Simulation summary

1. Mo(PF2)2(PF3) adsorbed on the Mo(110) surface: RPBE//rev-vdW-DF2 (remark: the same calculation in rev-vdW-DF2 missed its lab check; a ligand is bound by another atom than usual; some starts fell apart, so it may be short-lived) ΔE_form (ref. Mo(s), HF(g), PH3(g), H2(g)) -4.79 eV
2. gas-phase dissociative ionization e⁻ + Sc(MeCp) → Sc + MeCp⁺ + 2 e⁻: PBE0-D3(BJ)//ωB97X-D3(BJ) (remark: not checked against measurements; a ground state's spin is unsure) thermochemical threshold at 0 K 11.57 eV
3. O-precovered Ru(0001) (0.25 ML, hcp sites, 2×2), surface Ru atom (bonded to 9 Ru, and to N of the adsorbate; 1.2 Å below the adsorbate-free surface's top heavy atom) beside intact adsorbed tBuNH2, adsorbed at an areal density of 0.99/nm²: r2SCAN+rVV10 d_min(Ru–Ru) 2.60 Å, maximum bond distance r_max(Ru–Ru) 2.72 Å, Ru–N bond length to the adsorbate 2.25 Å
4. amorphous InGaZnO4 (cooled at 270 K/ps), O atom (bonded to 3 In and 1 Ga; to 2 In and 1 Ga without the defect; 3.60 Å from the defect) at interstitial H (charge +1; as a hydroxyl; nearest metals In at 2.7 Å, Zn at 2.8 Å, In at 2.8 Å, In at 3.1 Å and In at 3.1 Å): DFT-r2SCAN (remark: such values missed their lab check; a learned potential made the glass; includes a lasting rearrangement of the glass) ¹⁷O quadrupole coupling C_Q (eQV_zz/h) -3.07 MHz, electric-field-gradient (EFG) asymmetry η 0.28
5. atomic F on the mixed Al/Rh-terminated RhAl(110) surface: optB88-vdW//rev-vdW-DF2 (remark: the same calculation in rev-vdW-DF2 missed its lab check on binding energies) harmonic Gibbs free energy of adsorption at 10 Pa and 200 °C -3.81 eV, harmonic Gibbs free energy of adsorption at 10 Pa and 300 °C -3.61 eV, harmonic Gibbs free energy of adsorption at 10 Pa and 400 °C -3.42 eV
6. a 5-atom Ni cluster on bare WC(0001), ending in W, lowest flat-lying form: r2SCAN+rVV10 shortest Ni-Ni distance in the cluster 2.57 Å, minimum distance to surface W atoms 2.37 Å, overall charge state of the cluster from Bader charge analysis -1.76 e, ms of the cluster (Hirshfeld, net) 0.0 Bohr magnetons, energy to detach the cluster from the support with its shape held frozen (positive if bound) 15.61 eV
7. amorphous In-Ga-Zn oxide (In:Ga:Zn = 2:1:1), O atom (neighbours Zn at 1.99 Å (which has 4 O), Ga at 2.03 Å (5 O), In at 2.13 Å (5 O), In at 2.15 Å (5 O)), defect-free, quenched sample 1: LAK ΔSCF on r2SCAN geometries (remark: not checked against measurements; a learned potential made the glass) EB(O 1s) − ⟨EB(O 1s, defect-free film)⟩ 0.41 eV
8. interstitial H in amorphous In2O3, 180-atom sample no. 3: HISS + transition-state theory with r2SCAN prefactors (remark: a learned potential made the glass; the activation energy is too high, to judge by measurements; the highest saddle's energy is only estimated) activation energy of the defect diffusion coefficient, charge +1, 100–400 °C 1.37 eV, log₁₀(D₀ / cm² s⁻¹) for charge state +1, 100–400 °C -1.0
9. one H2O molecule on free-standing monolayer 1H-MoS2 with two S vacancies, one in each face and as close as they can be: HSE06-D3(BJ) on r2SCAN+rVV10 geometries (remark: r2SCAN+rVV10 missed its lab check on the few such cases measured; one such state, which may not be the lowest) energy relative to the free gas (dissociated and chemisorbed) -2.18 eV
10. Al(CH3CH(CH2)CH3)(Me-amd)_ad → Al(Me-amd)_ad + CH3CH(CH2)CH3_ad on an IrAl(110) slab with a mixed Al/Ir top layer, Me-amd: N,N'-dimethylacetamidinate: harmonic transition-state theory on RPBE//rev-vdW-DF2 lg(k_fwd/s⁻¹) at 200 °C 5.7, lg(k_fwd/s⁻¹) at 300 °C 7.2, lg(k_fwd/s⁻¹) at 400 °C 8.2, log10 of the reverse rate constant in s⁻¹ at 300 °C, per site at unit coverages 0.2
11. w-AlN:Lu with Lu at 8.33% of cation sites, (0001) film, equibiaxial strain -3%, one SQS realization, cell contents Al44Lu4N48: r2SCAN+rVV10 mass density 4.268 g cm⁻³, effective IR-active phonon frequency for E ⊥ c 693 cm⁻¹, effective polar phonon frequency along the c axis 629 cm⁻¹
12. the gas-phase insertion AlH(CH3)2 + SiF2 → Al(SiHF2)(CH3)2: r2SCAN-D4//ωB97X-D3(BJ) ΔHr(T = 298 K) -135.4 kJ/mol
13. rutile MgF2 (space group P42/mnm), N on F's site: G0W0@r2SCAN + r2SCAN relaxation energies (remark: an unsure finite-size correction; a charge may not be stable; the host's gap may be too narrow; not converged with the cell's size; not checked against measurements) ε(+2/+3) − Ev 3.48 eV
14. amorphous-phase HfO2, reaction Hf-O + HCl → Hf-Cl + H-O of one molecule with one Hf-O bond, breaking one 1.92 Å bond picked so that both TS and product lie low in energy, where the target Hf has 7 bonds to O and the outgoing O has 2 to Hf meeting at 113°: rev-vdW-DF2 on r2SCAN+rVV10 geometries (remark: the same calculation in r2SCAN+rVV10 missed its lab check on reaction energies; a learned potential made the glass; other bonds change too; the search is unsure in glasses with a metal; the molecule falls apart with no barrier; the attacked bond doesn't fully break) ΔEr with respect to the isolated gas molecule and the empty glass host (exothermic if < 0) -0.41 eV
15. CuAl2 (space group I4/mcm), free-standing 0.5 nm thick (100) film, 5 atomic planes, both surfaces truncated at the Al plane 1.09 Å above the next Al plane, current in the [001] direction at 300 K: RPBE on rescaled r2SCAN geometries (remark: not checked against measurements) G_ball/W (ΔEF = -0.2 eV) 10.5 G₀/nm, G_ball/W (ΔEF = -0.1 eV) 9.77 G₀/nm, G_ball/W (ΔEF = +0.1 eV) 8.47 G₀/nm, G_ball/W (ΔEF = +0.2 eV) 8.06 G₀/nm
16. HfO2 (amorphous) on WSe2 (monolayer), Hf atom (bonded to 7 O at 1.99 to 2.26 Å; 2.2 Å into the amorphous HfO2 from the interface) in a stack: HSE06 ΔSCF on HSE06+D3(BJ) geometries (remark: atoms' shifts narrowly missed their lab check; one small model of the interface; the frozen core made Hf's shifts 21% too large in test molecules) Hf 4f XPS peak shift towards higher binding energy from the average position inside the amorphous HfO2 0.06 eV